{"compound": "LiO4I", "space_group": "No. 88", "system": "2D sheet, 2 layers", "method": "r²SCAN+D4", "ionization potential (IP) [eV]": 8.81}